At the r2SCAN+rVV10 level, H2 adsorbed on a full inhibitor layer of ethanethiol (bound by EtSH → C2H5S* + ½ H2; 6.3 per nm²) on clean Ru(0001) surface (1.57 nm² cell) shows a change in the cell's dipole moment on adsorption (positive if its positive end points outward) of 0.00 e Å, a change in work function on adsorption of -0.01 eV, a zero-point correction to the adsorption energy of 0.03 eV and a harmonic entropy of adsorption (250 °C, 1 bar) of -44 J/(mol K).